With DFT (r2SCAN), we obtain for the F-decorated V_O near the interface between amorphous Al2O3 and the (-201) face of β-Ga2O3 (0.7 Å into the amorphous Al2O3 from interface 2) (remark: one site in one model; not checked against measurements) a binding energy (positive if bound) relative to interstitial F 4.5 Å into the β-Ga2O3 (Fermi level at the CBM of β-Ga2O3) of 3.77 eV.